Simulation summary

compound; space group; theory; density [g cm⁻³]; decomposition energy ΔEd (compound minus competing phases) [meV atom⁻¹]; total density of states (TDOS) at EF [per eV per atom]
trigonal Ga2Ge7; P-3m1, #164; r2SCAN; 5.41; 23; 0.09